compound	space group	functional	DOS within ~0.2 eV of E_F [states/eV per atom]
monoclinic Pb2SnTiS6	Pm, No. 6	DFT-LDA	0.114